{"formula": "WSi2", "case": "(0001) film, about 9 Å thick, with As for the outermost Si", "xc": "GGA-PBE", "mean distance to the nearest neighbour [Å]": 2.519, "height between the outermost atoms [Å]": 7.088, "distance from a replaced site to the nearest atom of the rest of the film [Å]": 2.687}
{"formula": "α-PbO2-type stannic oxide (001)", "case": "5.3 Å film", "xc": "r²SCAN", "mean distance to the nearest neighbour [Å]": 2.002, "distance between the film's outermost nuclei [Å]": 4.326, "shortest distance between two atoms [Å]": 1.972}
{"formula": "PtIrO4 (010)", "sg": "Cmmm", "case": "6.5 Å film", "xc": "GGA-PBE", "mean distance to the nearest neighbour [Å]": 1.984, "distance between the film's outermost nuclei [Å]": 5.767, "shortest distance between two atoms [Å]": 1.938}
{"formula": "Al4CuTi (100)", "sg": "P4/nmm", "case": "8.1 Å film", "xc": "GGA-PBE", "mean distance to the nearest neighbour [Å]": 2.527, "distance between the film's outermost nuclei [Å]": 6.454, "shortest distance between two atoms [Å]": 2.445}
{"formula": "Ge4H", "case": "nanosheet, with Cl for the outermost H", "xc": "GGA-PBE", "mean distance to the nearest neighbour [Å]": 2.364, "height between the outermost atoms [Å]": 15.12, "distance from a replaced site to the nearest atom of the rest of the film [Å]": 2.177}
{"formula": "ordered Ta0.5Nb0.5As0.5P0.5 (010)", "sg": "Imm2", "case": "5.2 Å film", "xc": "GGA-PBE", "mean distance to the nearest neighbour [Å]": 2.507, "distance between the film's outermost nuclei [Å]": 3.593, "shortest distance between two atoms [Å]": 2.450}
{"formula": "ordered Cd0.5Zn0.5S (11-20)", "sg": "P3m1", "case": "7.9 Å film", "xc": "GGA-PBEsol", "mean distance to the nearest neighbour [Å]": 2.347, "distance between the film's outermost nuclei [Å]": 6.642, "shortest distance between two atoms [Å]": 2.234}
{"formula": "WTaTe2S2", "case": "nanosheet", "xc": "r²SCAN", "mean distance to the nearest neighbour [Å]": 2.528, "height between the outermost atoms [Å]": 3.933, "lattice constant a [Å]": 3.422, "lattice constant b [Å]": 5.918, "mean distance from S to its 3 nearest neighbours [Å]": 2.420, "mean distance from Te to its 3 nearest neighbours [Å]": 2.787}